DFT results

the reaction MoCl5(g) + 13/12 Si3H8(g) → MoSi2(s) + 5/4 SiCl4(g) + 13/3 H2(g)
functional: ωB97M(2) with measured sublimation enthalpies and rev-vdW-DF2's formation energy of the solid
remark: the same calculation in ωB97M-V missed its lab check
ΔHr at 298 K: -6.74 eV

diamond (C), magnesium in an interstitial position (Mg_i), defect charge +2, concentration 1e20 cm⁻³, carrier-phonon scattering not included
functional: HSE06 (partly with r2SCAN force constants) + T-matrix and Boltzmann transport
remark: the same calculation in r2SCAN missed its lab check on dopants that give free carriers; from a small supercell, whose images affect the defect strongly
loss of lattice thermal conductivity (LTC) at 300 K: 74 %
defect-induced thermal resistivity at 300 K: 1.1 m K/kW

the reaction CH2NH2* → CH2NH* + H* on Si-terminated IrSi(011) (axes b < a < c)
functional: rev-vdW-DF2
remark: this method missed its lab check
forward barrier Ea,fwd, referenced to the adsorbed reactant: 0.94 eV

am-InGaZnO4, Ga atom (bonded to 4 O; 3.66 Å from the defect) at an O vacancy (charge 0; the missing O was bonded to 1 Ga and 2 Zn; nearest metals Zn at 1.8 Å, Zn at 2.4 Å, Ga at 3.5 Å, Zn at 3.6 Å and Zn at 3.6 Å)
functional: LAK on r2SCAN geometries
remark: such values missed their lab check; a learned potential made the glass; it may ionize in a larger cell; includes a lasting rearrangement of the glass
NQCC C_Q for Ga-71: -7.4 MHz

am-Ga2O3, O atom (bonded to 3 Ga; 2.65 Å from the defect) at interstitial H (charge -1; as a hydroxyl; nearest metals Ga at 2.5 Å, Ga at 2.5 Å, Ga at 2.8 Å, Ga at 3.0 Å and Ga at 3.0 Å)
functional: HSE06 on r2SCAN geometries
remark: such values missed their lab check; a learned potential made the glass; metals trap two of the electrons, and in HSE06 such forms are almost never as stable as charge +1; includes a lasting rearrangement of the glass
nuclear quadrupole coupling constant C_Q of ¹⁷O: 4.75 MHz

otherwise H-passivated Si(110) surface, reaction SiHCl3(g) → SiCl3* + H* (dissociative adsorption) at two bonded surface atoms (bare Si and bare Si), lateral cell area of 1.25 nm²
functional: transition-state theory on HSE06-D3(BJ)//r2SCAN+rVV10
remark: r2SCAN+rVV10 missed its lab check on barriers
log10 of the number of barrier crossings per second per free site from the gas at 1 Torr, 400 °C: 0.5
log10 of the number of barrier crossings per second per free site from the gas at 1 Torr, 600 °C: 0.7
log10 of the number of barrier crossings per second per free site from the gas at 1 Torr, 800 °C: 0.8
log10 of the number of barrier crossings per second per free site from the gas at 1 Torr, 1000 °C: 1.0
common logarithm of the rate constant in s⁻¹ for the adsorbed reactant to cross the barrier at 400 °C: 7.6
common logarithm of the rate constant in s⁻¹ for the adsorbed reactant to cross the barrier at 600 °C: 8.5

Ru(EtCp)2 adsorbed on bare monoclinic ZrO2(-111), coverage 0.75 × 10¹⁴ cm⁻², molecular state
functional: r2SCAN+rVV10
shortest adsorbate–surface C–Zr distance: 2.80 angstrom
largest-magnitude change in Ru-C bond length on adsorption (signed): -0.033 angstrom
maximum change in C–C bond length upon adsorption: 0.013 angstrom

the Σ21 (4-21)[11-2] symmetric tilt grain boundary in fcc Ag
functional: GGA-PBEsol
remark: not checked against measurements
interfacial work of separation: 1.85 J m⁻²